When InGa3Al2Sb6 (space group Cm) (-0.8% uniaxial strain along [010]) is calculated with DFT (PBEsol), the energy relative to the unstrained cell is 0.478 meV/atom and the uniaxial stress, positive in tension is -0.609 GPa. When WTa (space group Cmmm, orthorhombic) (ε_biax = -3.6% in the (100) plane) is calculated with EAM (force field), the energy relative to the unstrained cell is 47.56 meV/atom and the mean in-plane stress, positive in tension is -12.10 GPa. When ScZrVMn (space group Pmmm) (+4.5% shear strain between [100] and [010]) is calculated with SevenNet-l3i5 (machine-learned potential) (remark: not the ground state), the energy relative to the unstrained cell is 2.333 meV/atom and the shear stress is 0.957 GPa. When ordered CuIn₀.₅Al₀.₅O₂ (space group P3̄m1, trigonal) (ε_biax = +2% in the (101̄0) plane) is calculated with r2SCAN+D3(BJ), the energy relative to the unstrained cell is 10.09 meV/atom and the mean in-plane stress, positive in tension is 6.798 GPa. When ScGeSbTe₄ (space group Cmme, orthorhombic) (ε_biax = -0.8% in the (001) plane) is calculated with DFT (LDA), the energy relative to the unstrained cell is 1.045 meV/atom and the mean in-plane stress, positive in tension is -0.741 GPa. When yttrium platinum antimonide (space group F4̄3m, cubic) (ε_biax = +1% in the (001) plane) is calculated with r2SCAN+SOC, the energy relative to the unstrained cell is 2.811 meV/atom and the mean in-plane stress, positive in tension is 1.870 GPa. We ran DFT (r2SCAN) on Ti₂AlCuO₆ (space group R3, rhombohedral) (ε_biax = +1.2% in the (0001) plane) and found that its energy relative to the unstrained cell is 4.017 meV/atom and its mean in-plane stress, positive in tension is 5.432 GPa. We ran DFT (PBEsol) on Ga₃ScO₆ (space group Cm, monoclinic) (ε_biax = +1% in the (001) plane) and found that its energy relative to the unstrained cell is 1.934 meV/atom and its mean in-plane stress, positive in tension is 3.077 GPa.